First-principles data

Q: What does r2SCAN meta-GGA give for In impurity in WC (#187) (chemical potentials bounded by the elemental phases or spontaneous vacancy formation, competing compounds not considered) (remark: this method missed its lab check)?
A: The W-rich equilibrium activation enthalpy of diffusion via V_W, with its most stable site as the zero of energy is 9.79 eV and the Q (V_W mechanism, equilibrium, C-rich, from the most stable site) is 9.32 eV.